{"formula": "bare Co(0001)", "case": "surface Co atom (bonded to 9 Co, and to F of the adsorbate; 0.1 Å above the adsorbate-free surface's top heavy atom; one of 4 alike) beside reacted XeF2 (split into Xe (with no bond to the surface) and 2 × F (on Co)), coverage 1.19 per nm²", "xc": "RPBE ΔSCF on r2SCAN+rVV10 geometries", "remark": "its lab check passed, but had no case like this; its calibration, in a metal, may not carry over; other products may be lower; about the mean of a spin-split line", "core-level Co 2p3/2 binding energy (from the Fermi level, calibrated to one measured line) [eV]": 778.11}
{"formula": "clean Si-Co-Si trilayer-terminated CoSi₂(111)", "case": "surface Co atom (bonded to 7 Si, and to Si of the adsorbate; 0.6 Å below the adsorbate-free surface's top heavy atom) beside intact adsorbed Si(OEt)4, surface coverage 0.91 nm⁻²", "xc": "PBEsol ΔSCF on r2SCAN+rVV10 geometries", "remark": "its lab check passed, but had no case like this; its calibration, in a metal, may not carry over", "core-level Co 2p3/2 binding energy (from the Fermi level, calibrated to one measured line) [eV]": 778.88}